First-principles data

According to r2SCAN+rVV10//rev-vdW-DF2, CCCCC/Al₃Ta(110) (Al-terminated) (remark: the same calculation in rev-vdW-DF2 missed its lab check) has a formation energy relative to CH₄(g) and H₂(g) of 10.43 eV. At the optB88-vdW//rev-vdW-DF2 level, CH₃CHOH adsorbed on Rh(111) with an Cl precoverage of 6.0 nm⁻² (1.01 nm² cell) (remark: the same calculation in rev-vdW-DF2 missed its lab check on clean surfaces) shows an energy of formation from CH₄(g), H₂O(g) and H₂(g) of 1.30 eV and a ΔΔE_ads vs. clean surface (positive = weaker binding) of 0.05 eV.